Simulation summary

formula, symmetry, system, functional, remark, result, measured
V5Ru6Si, Cmmm, "neutral V vacancy (next to 8 Ru), 36-atom cell", HISS, -, density of states within about 0.4 eV of the Fermi level 0.555 states/eV per atom, -
V, Fd-3m, "(001) surface, 8.0 Å film", PET-MAD-S 1.6 (machine-learned potential), -, surface energy 2.9 J/m2, "V (bcc, Im-3m): mean surface energy = 2.5 J/m²"
GaTi3(100) surface, #59, 6.9-Å-thick slab, DFT (r2SCAN), -, density of states within about 0.2 eV of the Fermi level 1.257 states/eV per atom, -
CrTi5C2N4, #1, "H_i^{0}, 24-atom cell, chemical potentials of the pure elements", DFT (r2SCAN), -, formation energy 1.7 eV, -
Nb4InC2Bi, P-6m2, "(11-20) surface, 4.9 Å film", DFT-PBEsol, -, work function 4.0 eV, -
Rh3Pu, #221, "Sn_Rh, on 1 of 24 sublattice sites", DFT (r2SCAN), -, density of states within about 0.4 eV of the Fermi level 1.048 states/eV per atom; spin polarisation near the Fermi level 28.98 %; net spin moment of the cell 29.21 μB; largest spin moment on one atom 4.060 μB, -
K2FrH3, #164, -, DFT-PBEsol, -, bulk modulus 13 GPa, -
CuZrI6, C2, -, r²SCAN+rVV10, -, largest spin moment on one atom 0.351 μB, -
PbSnLiCl5, #1, -, DFT (r2SCAN), -, mean electron effective mass 0.69 m_e, -
Hf4Sb2AsP(11-20) surface, #164, 7.6-Å-thick slab, DFT-PBEsol, -, work function 4.2 eV, -
Hf3Ge2, #127, "Au_Hf (6-fold site), on 1 of 18 sublattice sites", r²SCAN+D3(BJ)-ATM, -, density of states within about 0.4 eV of the Fermi level 0.532 states/eV per atom, -
Ni6CuAl5, C2/m, "Rh substituting for Ni (next to 7 Al, 1 Cu and 6 Ni), 1 in 12", hybrid DFT (HSE06), -, density of states within about 0.4 eV of the Fermi level 0.368 states/eV per atom, -
rutile VO2, P42/mnm, "(110) surface, 9.6 Å film", MACE-MPA-0 (machine-learned potential), -, surface energy 0.6 J/m2, -
RhAsTe(010) surface, #29, 12.3-Å-thick slab, BEEF-vdW, -, electron affinity 4.8 eV, -
AlHg2AgTe4, #121, "Ga_Hg, on 1 of 8 sublattice sites", PET-OMat-S (machine-learned potential), -, substitution energy -0.1 eV, -
Zr3Al2, P42/mnm, "(100) surface, 11.4 Å film", hybrid DFT (HSE06), -, density of states within about 0.2 eV of the Fermi level 0.862 states/eV per atom, -
RbSeS2, #1, -, DFT-PBEsol, -, bulk modulus 14 GPa, -
SnTaVS6, Cm, -, r²SCAN+D3(BJ), -, net magnetic moment 0.2 μB/atom, -
Tl3ClBr2, #12, "I_Cl, on 1 of 5 sublattice sites", DFT (r2SCAN), -, lattice constant a 8.141 Å; lattice constant b 14.11 Å; lattice constant c 4.685 Å; mean distance from the doped site to its 6 nearest neighbours 3.474 Å; change in volume per atom 1.600 %, -
Al4Cu2Fe(101) surface, #139, 11.5-Å-thick slab, hybrid DFT (HSE06), -, density of states within about 0.2 eV of the Fermi level 0.319 states/eV per atom, -
Mg4La2PdAu, Amm2, "neutral Mg vacancy (next to 2 Au, 5 La, 4 Mg and 1 Pd), 32-atom cell, from the pure elements", DFT (r2SCAN), -, formation energy 1.5 eV, -
enargite-type Cu3PS4, -, "Fe_P, on 1 of 4 sublattice sites", rMS-RPBEl, doubtful: it includes the strain energy of another functional's geometry, substitution energy 0.2 eV, -
InAgAu2Y3Mg2, #8, -, DFT (r2SCAN), -, density of states within about 0.4 eV of the Fermi level 0.622 states/eV per atom, -
ZnCu3Ni4(100) surface, #139, 4.0-Å-thick slab, HISS, -, computed band gap 0.0 eV, -